First-principles data

The ligand transfer F* + HCl → Cl* + HF, which hands Cl to the added Zn atom (originally bonded to 5 F) on ZnF2(110) with a single ZnF2 unit added (1.65 nm² slab cell) was studied in r²SCAN+rVV10, where its chlorine-zinc distance in the transition-state geometry, for the bond that forms equals 2.33 Å, its hydrogen-fluorine distance in the transition-state geometry, for the bond that forms equals 1.38 Å, its hydrogen-chlorine distance in the transition-state geometry, for the bond that breaks equals 1.41 Å, its F-Zn distance at the transition state, a bond that the reaction breaks, shorter of two equals 1.97 Å, its r‡(F-Zn), longer of two cleaved bonds equals 2.16 Å and its minimum possible magnitude of the TS imaginary frequency equals 183 cm-1.